According to r²SCAN, Na$_3$PaS$_4$ in #13 has a band gap E$_g$ neglecting spin-orbit coupling (r2SCAN) of 2.12 eV. According to r²SCAN, Mn$_6$NiPt in #123 (remark: metallic, and in good metals electrons carry most of the heat) has a Pugh's ductility index (B/G) of 1.64, a compressional wave velocity of 4.95 km/s, a transverse speed of sound of 2.87 km/s, a Debye velocity of 3.19 km/s, a Θ$_D$ of 396 K and a theoretical minimum κ$_L$ of 1.0 W m-1 K-1. At the r²SCAN with spin–orbit coupling level, K$_2$PbF$_6$ in #164 shows a SOC-induced valence-band spin splitting of 0.00 meV, a valence-band linear Rashba/Dresselhaus spin-splitting coefficient of 0.00 eV Å, a conduction-band spin splitting of 0.00 meV and a spin-splitting coefficient α$_{CB}$ of 0.00 eV Å. According to r²SCAN+U, Rb2KCeF6 in P21/c has a K quadrupolar coupling constant C$_Q$ (absolute value) of 1.15 MHz and a frequency of the uppermost K NQR line of 0.581 MHz. At the r²SCAN shifted to the HSE06 gap level, vlodavetsite (Ca$_2$Al(SO$_4$)$_2$ClF$_2$·4H$_2$O) shows a n$_{⊥c}$ (λ = 589 nm) of 1.54 and a RI at 589 nm (along c) of 1.59. At the r²SCAN+U shifted to the HSE06 gap level, NaZnMoF6 in P-31c shows a refractive index n (λ → ∞) of 1.53, an ε$_{inf}$ of 2.33, a refractive index at 589 nm of 1.54, a long-wavelength birefringence of 0.041, an optical anisotropy Δn (589 nm) of 0.044 and a V$_d$ of 60. At the r²SCAN level, Ti4ZnC2Sb in P-6m2 shows a titanium 3d density of states at the Fermi energy per eV per titanium atom of 0.70, a zinc 3d density of states at the Fermi energy per eV per zinc atom of 0.016, a carbon 2p density of states at the Fermi energy per eV per carbon atom of 0.071, an antimony 5s density of states at the Fermi energy per eV per antimony atom of 0.035 and an antimony 5p density of states at the Fermi energy per eV per antimony atom of 0.41. At the r²SCAN level, LaHfCu$_{10}$ in #47 shows an interband ε$_2$ at 0.5 eV of 102, an interband ε$_2$ at 0.75 eV of 63, an interband ε$_2$ at 1 eV of 38, an interband ε$_2$ at 1.25 eV of 23, an interband ε$_2$ at 1.5 eV of 15 and an interband ε$_2$ at 2 eV of 12. According to r²SCAN, Sc$_4$SiAsTe$_2$ in #10 (remark: metallic, and in good metals electrons carry most of the heat) has a Pugh's ductility index (B/G) of 1.52, a compressional wave velocity of 5.41 km/s, a transverse speed of sound of 3.20 km/s, a Debye velocity of 3.55 km/s, a Θ$_D$ of 371 K and a theoretical minimum κ$_L$ of 0.81 W m-1 K-1. According to r²SCAN with spin–orbit coupling, N2S4O2 in P-1 has a SOC-induced valence-band spin splitting of 0.00 meV, a valence-band linear Rashba/Dresselhaus spin-splitting coefficient of 0.00 eV Å, a conduction-band spin splitting of 0.00 meV and a spin-splitting coefficient α$_{CB}$ of 0.00 eV Å. According to r²SCAN, Sc2Pd2Al in Immm has a zz component of the Sc electric-field-gradient tensor in its principal axis system of -1.51 ×10²¹ V/m², an asymmetry parameter of the electric field gradient at Sc of 0.96, a Sc quadrupolar coupling constant C$_Q$ (absolute value) of 8.01 MHz, a frequency of the uppermost Sc NQR line of 1.55 MHz, a zz component of the Pd electric-field-gradient tensor in its principal axis system of 14.2 ×10²¹ V/m² and an asymmetry parameter of the electric field gradient at Pd of 0.21. At the HSE06 level, BaZnNpO$_5$ in #15 shows a calculated smallest direct gap of 3.69 eV.